Simulation summary

compound & space group & method & heat of formation [eV per atom] \\
\hline
BaIrGa & P6$_3$/mmc, #194 & r2SCAN & -0.51 \\